DFT results

dissociation of adsorbed SiF(CH3)2 into adsorbed Si(CH3)2 and F on Ru(0001); harmonic transition-state theory on rev-vdW-DF2 (remark: this method missed its lab check on barriers); base-10 logarithm of the forward reaction rate constant in s⁻¹ at 200 °C 3.9; base-10 logarithm of the forward reaction rate constant in s⁻¹ at 300 °C 5.5; base-10 logarithm of the forward reaction rate constant in s⁻¹ at 400 °C 6.6; log₁₀(k_−1/s⁻¹), reverse step, per site with θ = 1 for each reacting adsorbate, T = 300 °C 10.1